Computed values

r2SCAN meta-GGA gives antiperovskite Ti3InN ((001) plane strained biaxially by +2%) a V/N of 15 Å³ per atom.
PET-OMat-S+D3(BJ) (machine-learned potential) gives zircon-type TiSiO4 a V/N of 10 Å³ per atom.